CdHgTe2 in P3m1 by PBEsol (remark: without LO-TO splitting) → highest Γ-point phonon frequency 143 cm⁻¹
Sn₇Si in Cm, -0.75% isotropic strain within the (001) plane by PET-MAD-S 1.6 (machine-learned potential) → energy relative to the unstrained structure 0.892 meV per atom, mean biaxial stress (tension positive) -0.589 GPa